Simulation summary

Q: What does DFT (PBEsol) give for TaWMoAs3 (space group R3, rhombohedral) (at the lattice parameters of TaWMoP3)?
A: The electronic DOS in a window of about ±0.2 eV centered on the Fermi energy is 0.479 states/eV per atom.

Task: estimate the DFT (PBEsol) result for Sn2Cd3Se2Te3 (space group R3m, rhombohedral).
Answer: electronic DOS in a window of about ±0.2 eV centered on the Fermi energy 0.184 states/eV per atom

Q: What does SG4 give for HfCu4ZnAl2 (space group P4/mmm)?
A: The electronic DOS in a window of about ±0.2 eV centered on the Fermi energy is 0.311 states/eV per atom.

Q: What does r2SCAN+SOC give for Fe2Co2PtNi (space group P4/mmm, tetragonal)?
A: The electronic DOS in a window of about ±0.2 eV centered on the Fermi energy is 0.673 states/eV per atom, the maximum spin magnetic moment on a single atom is 3.024 μ_B and the magnitude of the largest atomic orbital magnetic moment is 0.075 μ_B.

Task: estimate the DFT (PBEsol) result for EuAgSeF (space group P4/nmm, tetragonal) (+1% strain applied along the [110] axis).
Answer: electronic DOS in a window of about ±0.2 eV centered on the Fermi energy 2.575 states/eV per atom, spin polarization P close to the Fermi level 98.76 %, maximum spin magnetic moment on a single atom 6.714 μ_B, strain energy per atom 0.467 meV atom⁻¹ and uniaxial normal stress (compression negative) 0.757 GPa

Q: What does DFT (PBEsol) give for C40 VSi2 (biaxially strained by -1% in the (11-20) plane)?
A: The electronic DOS in a window of about ±0.2 eV centered on the Fermi energy is 0.572 states/eV per atom, the strain energy per atom is 3.845 meV atom⁻¹ and the mean in-plane stress σ∥ (positive = tensile) is -5.120 GPa.

Task: estimate the SCAN+rVV10 result for Ta3Ru (space group Fm-3m, cubic) (at the lattice parameters of Ta3Nb).
Answer: electronic DOS in a window of about ±0.2 eV centered on the Fermi energy 0.668 states/eV per atom and mean carrier speed at the Fermi energy 4.846 10⁵ m/s

Task: estimate the DFT (LDA) result for Ni2CuIn (space group P4/mmm).
Answer: electronic DOS in a window of about ±0.2 eV centered on the Fermi energy 0.315 states/eV per atom, mean carrier speed at the Fermi energy 4.686 10⁵ m/s, Voigt–Reuss–Hill shear modulus 75.45 GPa, Hill-averaged Young's modulus 199.4 GPa, elastic constant C11 257.7 GPa and elastic constant C12 136.0 GPa